First-principles data

PbZn$_{2}$SSe$_{2}$ (space group P-3m1) / PBE / density: 6.786 g/cm³ / mean distance to the nearest neighbour: 2.728 Å / lattice constant a: 3.898 Å / lattice constant c: 9.817 Å / mean distance from the Zn site to its 6 nearest neighbours: 2.664 Å
InAlS$_{3}$ (space group R-3c) / PBE / density: 3.992 g/cm³ / mean distance to the nearest neighbour: 2.439 Å / lattice constant a: 6.416 Å / lattice constant c: 16.66 Å / mean distance from the S site to its 3 nearest neighbours: 2.441 Å